formula  space group  system  theory  remark  E_surf [J m⁻²]
Nb3C  Pmmn  (110) surface  r²SCAN  -  2.76
ZnCuK2Sb2  P-6m2  (11-24) surface  r²SCAN+rVV10  -  0.54
HfCuTlS3  Pnma  (100) surface  r²SCAN  -  0.18
potassium lutetium double molybdate  Pbcn  (010) surface  r²SCAN  -  0.25
BaNbVO6  Pmc21  (103) surface  r²SCAN+rVV10  -  0.87
(C2H6)(CH4)(HCl)2(PBrF2)  P1  (111) surface  r²SCAN+rVV10  -  0.07
Al4Gd4O11  Pm  (001) surface  r²SCAN  -  1.55
TaN  P-62m  (21-30) surface  r²SCAN  -  3.07
FeB-type HfB  Pnma  (102) surface  r²SCAN  -  2.54
Ca4LiNaSb2O2  Pmm2  (112) surface  r²SCAN+rVV10  -  0.81
Pt2B  Pnnm  (111) surface  r²SCAN  -  1.65
GaHg2MgCuTe5  C2221  (150) surface  r²SCAN+rVV10  perhaps lowered by a distortion  0.38
SnNa2GeI3Br3  R3  (11-26) surface  r²SCAN+rVV10  -  0.19
sulvanite-type copper tantalum sulfide  -  (110) surface  r²SCAN  -  0.65
Na3Zr4Se7  R3  (02-21) surface  r²SCAN  perhaps lowered by a distortion  0.51
Mo2TaSi6  I4/mmm  (105) surface  r²SCAN  -  2.33
In2Te  P4/nmm  (211) surface  r²SCAN+rVV10  -  0.38
Os3PaB  P-6m2  (10-11) surface  r²SCAN+rVV10  -  2.26
Ga14Au8K  I4/mmm  (001) surface  r²SCAN+rVV10  -  0.69
Ce3La7Ca3N13  R3  (31-42) surface  r²SCAN  -  0.74
Sn8Pd9Mg8  F-43m  (111) surface, a different cut  r²SCAN  -  0.97
TaRhO4  I41md  (100) surface  r²SCAN  -  1.24
AlTa3C2  R3m  (10-14) surface  r²SCAN  -  2.21
Cd3Hg3CsGeAs3Se12  R3  (13-41) surface  r²SCAN+rVV10  perhaps lowered by a distortion  0.52